r2SCAN on r2SCAN+rVV10 geometries gives a surface Mo atom (bonded to O and 10 Mo, and to N of the adsorbate; 1.0 Å below the adsorbate-free surface's top heavy atom) beside intact adsorbed NH3 on Mo(110)-(2×1) with 0.5 ML of O in threefold hollow sites (adsorbed at an areal density of 0.89/nm²) a Bader charge of Mo (ground state) of 0.53 e and a Bader charge of Mo (with the core hole, counting its charge) of 0.09 e.